{"formula": "Zr3Nb2Ge3", "sg": "P63/mcm", "xc": "DFT (r2SCAN)", "mean interband ε2 from 800 to 2500 nm": 30}